Simulation summary

Task: estimate the r2SCAN+U result for orthorhombic Ba6Zn2MnHfMo2O18 in Immm.
Answer: free energy of the step from OH to O 2.06 eV, free energy of adsorbed OH 2.34 eV and distance from 1.6 eV of the free energy of the step from OH to O 0.46 eV